At the PBE level, Sr3SbTe2 (P63/mcm) (no spin) shows a crystallographic density D_x of 4.61 g cm⁻³, a cohesion energy of 3.41 eV atom⁻¹ and a DOS at the Fermi level of 0.36 per eV per atom. At the r²SCAN+rVV10 level, KVCl₃ (P6₃/mmc) shows a volume per atom of 23.9 A^3/atom. According to r²SCAN+rVV10, Na₃Ni₁₀O₂₀ (Pmma) has a crystallographic density D_x of 4.31 g cm⁻³, a decomposition energy ΔE_d (compound minus competing phases) of 6 meV atom⁻¹ and a cohesion energy of 4.50 eV atom⁻¹. At the G0W0@r²SCAN level, CdS₂O₇ (cadmium disulfate) (P2₁) shows a minimum direct G0W0 band gap (r2SCAN starting point) of 8.09 eV and an energy difference between the lowest direct and fundamental quasiparticle gaps (G₀W₀, r²SCAN starting point) of 0.06 eV. According to r²SCAN+rVV10, CuMo₃Se₄ (P-1) has a crystallographic density D_x of 7.20 g cm⁻³, a decomposition energy ΔE_d (compound minus competing phases) of 61 meV atom⁻¹, a cohesion energy of 4.62 eV atom⁻¹ and a DOS at the Fermi level of 0.58 per eV per atom. According to r²SCAN, Ca2Fe3O8 (C2) (species: O2, start: crystal) (remark: the crystal is unstable) has a decomposition energy per O₂ released of -0.28 eV per molecule. At the r²SCAN level, CaNi₂Al₃ (P6/mmm) shows a crystallographic density D_x of 4.10 g cm⁻³, a decomposition energy ΔE_d (compound minus competing phases) of 80 meV atom⁻¹, a cohesion energy of 4.17 eV atom⁻¹ and a DOS at the Fermi level of 0.63 per eV per atom. At the r²SCAN+rVV10 level, Na₂CoO₃ (Cmc2₁) shows a crystallographic density D_x of 3.07 g cm⁻³, a decomposition energy ΔE_d (compound minus competing phases) of 42 meV atom⁻¹ and a cohesion energy of 4.10 eV atom⁻¹. At the r²SCAN level, CoTeSe (Pmn2₁) shows a volume per atom of 19.9 A^3/atom. At the r²SCAN+rVV10 level, Mg₃NiS₄ (Pm-3m) shows an E_f of -1.35 eV atom⁻¹. At the PBE level, NaCdVO₄ (Cmcm) shows a calculated VBM–CBM gap of 3.02 eV. At the r²SCAN+D4 level, S₂Cl₂·H₂O (P2₁) shows an E_f of -0.57 eV atom⁻¹. According to r²SCAN, Li2C3Se (P-3m1) has a calculated VBM–CBM gap of 0.11 eV. According to r²SCAN, BaB₂O₄ (barium borate) (C2/c) has a total magnetic moment per atom of 0.00 μB per atom. At the HSE06 level, BaMgSnS₄ (Ama2) shows a calculated VBM–CBM gap of 3.68 eV. At the r²SCAN level, AgLuS₂ (P2₁/c) shows a B_0 of 58 GPa. At the PBE+U level, MnFeO₃ (C2) shows a calculated direct band gap of 1.29 eV. At the r²SCANh level, Na₄SiS₄ (sodium orthothiosilicate) (P-42₁c) shows a calculated VBM–CBM gap of 4.05 eV. According to r²SCAN, NbMn₂Co₄Si (P4/mmm) has an energy by which FM order is favored over the best competing order of 127 meV per magnetic atom. At the r²SCAN+rVV10 level, NiP (I4/mmm) (no spin) shows a calculated VBM–CBM gap of 0.00 eV. According to DD-r²SCANH, MgF₂·5H₂O (P-1) has an excess of the smallest direct bandgap over the fundamental bandgap at the DD-r2SCANH level of 0.08 eV. At the r²SCAN level, TlCa₂LuO₅ (Cmc2₁) (NSP calculation) shows an E_f of -2.70 eV atom⁻¹. According to r²SCAN, tetragonal yttrium oxyfluoride has a B_0 of 136 GPa. According to r²SCAN, Si2O3Br2 (R3) has a crystallographic density D_x of 2.93 g cm⁻³, a decomposition energy ΔE_d (compound minus competing phases) of 32 meV atom⁻¹ and a cohesion energy of 5.17 eV atom⁻¹.